Task: estimate the r2SCAN+rVV10 result for the reaction CH3* + H* → CH4(g) (recombinative desorption) at two neighbouring rebonded atoms at a step's foot (Ge-CH3 and Ge-H) on otherwise H-covered Si(001)-2×1 with rebonded SB steps (4.73 nm² cell) (remark: a state with two lone dangling bonds may have a lower, spin-polarized form).
Answer: zero-point correction to ΔE_rxn, to the separated products 0.01 eV

Task: estimate the r2SCAN+rVV10 result for the etch step (*Si)SiH2(OH) → *Si(OH) + SiH2(g) (SiH2 leaving) on Si(111) with a full layer of H, one on each top Si atom (1.15 nm² cell) (remark: a structure isn't fully relaxed).
Answer: ZPVE correction to the reaction energy to the isolated products -0.18 eV

Q: What does r2SCAN+rVV10 give for the reaction O-SiMe2(NMe2)* + OH → O-SiMe2(OH)* + NMe2 (ligand's substitution by a radical; following O-H* + SiMe2(NMe2)2 → O-SiMe2(NMe2)* + HNMe2; the grafted Si is bonded to one O of the surface) on SiO2(101) surface (α-cristobalite) bearing 4.9 OH/nm² as single silanols (1.63 nm² cell)?
A: The difference in zero-point energy between the separated products and the separated reactants (products minus reactants) is 0.12 eV.